First-principles data

Calculations on the (001) surface of Th2O3Te (P4/nmm) with r2SCAN+rVV10 yield a specific surface energy of 0.20 J m⁻². Calculations on Sn5O6 (P21/c) with HSE06 yield a computed energy band gap of 2.13 eV. With r2SCAN, we obtain for CsLaCo2Ni2As4 (P-4m2) a volume of 20.2 Å3/atom. With r2SCAN, we obtain for RuCu (R-3m) a ΔHf of 0.14 eV per atom.